We ran HSE on Li2CaPbCl6 (R3) (+3% uniaxial strain along [0001]) and found that its computed electronic band gap is 5.40 eV. When MoAs2 (molybdenum diarsenide) (Cmc2_1) (-2% biaxial strain in the (001) plane) is calculated with AM05, the computed electronic band gap is 0.00 eV. When unstrained MoAs2 (C2/m) is measured, the band gap is 0 eV (a metal, no gap). We ran rVV10 on V2MoSe6 (P-1) (C2/m order) and found that its computed electronic band gap is 0.00 eV. When Pb8S5SeTe2 (P2/m) is calculated with HSE, the computed electronic band gap is 0.66 eV.